slab of Ge(111) whose top-layer atoms are each capped with one H, etch step (*Ge)GeH2Cl → *GeCl + GeH2(g) (GeH2 leaving), 1.25 nm² cell | r²SCAN+rVV10 | r(Ge–Cl) (newly formed bond, product) 2.20 Å